orthorhombic HfTa₂Si₆ (space group C222), neutral vacant Hf site, 36-atom simulation cell, with respect to the elemental phases by PET-MAD-S 1.6 (machine-learned potential) → defect formation enthalpy ΔHf 4.0 eV
InGa2P3 (space group I-4m2), neutral In vacancy, 30-atom cell, from the pure elements by DFT-LDA (remark: doubtful: it includes the strain energy of another functional's geometry) → defect formation enthalpy ΔHf 4.0 eV
ZrO2 (space group P42/nmc), (100) surface, 5.4 Å film by MACE-MPA-0+D3(BJ) (machine-learned potential) → specific surface energy 1.8 J/m2 [measured: ZrO2 (tetragonal, P42/nmc): mean surface energy = 0.9 J/m² (powder, nanostructure, surface enthalpy, nanocrystalline, area from XRD crystallite size, oxide melt solution calorimetry)]
orthorhombic TiMo(010) surface (space group Cmmm), 11.7 Å thick by PET-OMat-S (machine-learned potential) → specific surface energy 1.9 J/m2